{"formula": "(001)-oriented tetragonal ZrVGe surface", "sg": "I4/mmm", "case": "21.6 Å thick film", "xc": "r2SCAN+rVV10", "density of electronic states g(E) within roughly 0.2 eV on either side of the Fermi level [states/eV per atom]": 0.536}
{"formula": "U2N2Te", "sg": "I4/mmm", "case": "(101) surface, 3.7 Å film", "xc": "PBEsol+SOC", "density of electronic states g(E) within roughly 0.2 eV on either side of the Fermi level [states/eV per atom]": 2.160, "largest local magnetic moment (spin contribution) [μB]": 1.538, "maximum on-site orbital magnetic moment (absolute value) [μB]": 2.643}
{"formula": "(110)-oriented tetragonal Mg₃AgCu₂ surface", "sg": "P4/mmm", "case": "4.4 Å thick film", "xc": "r2SCAN+SOC", "remark": "doubtful", "density of electronic states g(E) within roughly 0.2 eV on either side of the Fermi level [states/eV per atom]": 0.462}
{"formula": "tetragonal Sn₂HgBi₂", "sg": "P4/mbm", "xc": "MS0", "remark": "doubtful", "density of electronic states g(E) within roughly 0.2 eV on either side of the Fermi level [states/eV per atom]": 0.465}
{"formula": "elemental silver (Ag)", "case": "(311)-oriented slab, about 10 Å thick, with aluminum in place of the outermost silver", "xc": "r2SCAN-L", "density of electronic states g(E) within roughly 0.2 eV on either side of the Fermi level [states/eV per atom]": 0.363}
{"formula": "cubic MgYNiCu", "sg": "F4̄3m", "xc": "WC", "density of electronic states g(E) within roughly 0.2 eV on either side of the Fermi level [states/eV per atom]": 0.680, "average Fermi velocity [10⁵ m/s]": 5.317}
{"formula": "MnRh5Cu2", "sg": "I4/mmm", "case": "(100) surface, 5.6 Å film", "xc": "PBEsol", "density of electronic states g(E) within roughly 0.2 eV on either side of the Fermi level [states/eV per atom]": 1.420, "spin polarization P close to the Fermi level [%]": 23.36, "largest local magnetic moment (spin contribution) [μB]": 3.443}
{"formula": "Sc5C", "sg": "R-3m", "case": "(11-20) surface, 6.5 Å film", "xc": "HSE06", "density of electronic states g(E) within roughly 0.2 eV on either side of the Fermi level [states/eV per atom]": 0.716}
{"formula": "(010)-oriented orthorhombic In₅P₂Sb₃ surface", "sg": "Immm", "case": "11.5 Å thick film", "xc": "BEEF-vdW", "density of electronic states g(E) within roughly 0.2 eV on either side of the Fermi level [states/eV per atom]": 0.378}
{"formula": "(010)-oriented monoclinic La₃PtCu surface", "sg": "C2/m", "case": "6.1 Å thick film", "xc": "PBEsol", "density of electronic states g(E) within roughly 0.2 eV on either side of the Fermi level [states/eV per atom]": 1.179}
{"formula": "Pt4In", "case": "(100) film, about 9 Å thick ({310} on the underlying cubic axes), with Ni for the outermost Pt", "xc": "optB86b-vdW", "density of electronic states g(E) within roughly 0.2 eV on either side of the Fermi level [states/eV per atom]": 1.026, "spin polarization P close to the Fermi level [%]": -17.71, "largest local magnetic moment (spin contribution) [μB]": 0.497}
{"formula": "PtPd4Bi", "sg": "C2/m", "case": "(010) surface, 8.5 Å film", "xc": "MS0", "density of electronic states g(E) within roughly 0.2 eV on either side of the Fermi level [states/eV per atom]": 0.995}
{"formula": "(001)-oriented tetragonal Nb₄CrN₅ surface", "sg": "I4/m", "case": "8.6 Å thick film", "xc": "r2SCAN+rVV10", "density of electronic states g(E) within roughly 0.2 eV on either side of the Fermi level [states/eV per atom]": 0.327, "spin polarization P close to the Fermi level [%]": 4.05, "largest local magnetic moment (spin contribution) [μB]": 3.152}
{"formula": "YNiZn3", "sg": "P21/m", "case": "(010) surface, 8.0 Å film", "xc": "PBEsol", "density of electronic states g(E) within roughly 0.2 eV on either side of the Fermi level [states/eV per atom]": 0.589}
{"formula": "RuCuO₄", "case": "(010)-oriented slab, thickness ≈ 9 Å, indexed as {100} in the underlying tetragonal cell", "xc": "LDA", "density of electronic states g(E) within roughly 0.2 eV on either side of the Fermi level [states/eV per atom]": 0.560}
{"formula": "(110)-oriented tetragonal RuPtNi₂Al₂ surface", "sg": "P4mm", "case": "9.9 Å thick film", "xc": "LDA", "density of electronic states g(E) within roughly 0.2 eV on either side of the Fermi level [states/eV per atom]": 0.886}